Within MACE-MPA-0+D3(BJ) (machine-learned potential), AlBN₂ (P6̄m2) (remark: without LO-TO splitting) is found to have a maximum zone-center phonon frequency (no LO-TO splitting) of 1249 1/cm. InAlO3 (R3m) was studied in PBEsol, where its elastic constant C33 equals 324.1 GPa, its elastic constant C44 equals 105.2 GPa, its VRH Poisson's ratio equals 0.304, its longitudinal wave speed c_L in a polycrystal equals 7.389 km/s, its S-wave velocity of the polycrystalline material equals 3.918 km/s and its Debye temperature Θ_D from the average sound velocity equals 587.5 K. Within GLLB-SC, ZnTe (zinc telluride) (P6₃mc) (initial space group P63mc, form 2) is found to have a calculated lowest direct band-gap energy E_dir of 2.103 eV. Measurements on ZnTe (F-43m) find a band gap of 2.26 eV (bulk). FeCo₂Te₄ (C2/m) was studied in WC, where its density of states within about 0.2 eV of the Fermi energy equals 0.706 states/eV per atom, its spin polarisation in the vicinity of the Fermi level equals -14.45 % and its largest on-site spin moment equals 1.227 μB. Within r2SCAN, KLiTaNbO₆ (R3) is found to have a mean atomic volume of 12.4 Å³/atom. Within PBE, ordered Ge₀.₁Si₀.₉ (Imm2) ([100], [001] shear strain component = +4.5%) is found to have a calculated energy band gap of 0.26 eV. Within HSE06, a sheet of LiBiBr₄ (in-plane ε_xx = ε_yy = +1%) is found to have a calculated lowest direct band-gap energy E_dir of 3.522 eV. Within r2SCAN, Mg₂GeO₄ (magnesium orthogermanate) (P3̄m1) (ε_biax = -0.5% in the (0001) plane) is found to have an average electron effective mass of 0.39 m₀.